Calculated properties

According to r2SCAN+rVV10, Cr on As's site in monoclinic As2Se3 (P21/c) (on the 4e site with 3 Se neighbours at a mean 2.42 Å) has a net atomic charge of Cr from Bader analysis, defect charge state 0 of 1.20 e and a net atomic charge of Cr from Bader analysis, defect charge state -1 of 1.09 e.

According to r²SCAN, a Cr interstitial defect ($\mathrm{Cr_{i}}$) in cubic InAl$_{3}$P$_{4}$ (#215) (alloy with an ordered atomic arrangement) has a net atomic charge of Cr from Bader analysis, defect charge state +2 of 0.93 e, a net atomic charge of Cr from Bader analysis, defect charge state +1 of 0.77 e and a net atomic charge of Cr from Bader analysis, defect charge state 0 of 0.70 e.